DFT results

compound & symmetry & theory & remark & mixing energy relative to SnSe and GeSe in the Fm-3m structure [meV atom⁻¹] \\
\hline
ordered Sn0.75Ge0.25Se & Pm-3m & r²SCAN+rVV10 & doubtful: the cell and its end members may not have kept one structure & 22.23 \\